Compound  Symmetry  Method  Result
ordered CuGa0.5Al0.5Te2  I-4  r2SCAN+rVV10 and r2SCAN  electron Fröhlich parameter αe 0.151; stabilisation energy of the electron polaron 4.4 meV; electron polaron effective mass 0.24 m0; Fröhlich α (holes) 0.193; hole-polaron binding energy Eb 5.7 meV; ⟨ħω_LO⟩ 29 meV
BaAg2Hg2O4  P4/nbm  r2SCAN  electron Fröhlich parameter αe 1.07; stabilisation energy of the electron polaron 32 meV; electron polaron effective mass 0.40 m0; Fröhlich α (holes) 2.33; hole-polaron binding energy Eb 72 meV; polaron effective mass mp* (holes) 2.4 m0
magnesium carbodiimide (MgCN2)  R-3m  r2SCAN  electron Fröhlich parameter αe 2.76; stabilisation energy of the electron polaron 204 meV; electron polaron effective mass 1.8 m0; Fröhlich α (holes) 3.45; hole-polaron binding energy Eb 257 meV; polaron effective mass mp* (holes) 3.8 m0
C9H20Br5N  I-4  r2SCAN+rVV10 and r2SCAN  electron Fröhlich parameter αe 3.12; stabilisation energy of the electron polaron 45 meV; electron polaron effective mass 1.7 m0; Fröhlich α (holes) 5.94; ⟨ħω_LO⟩ 14 meV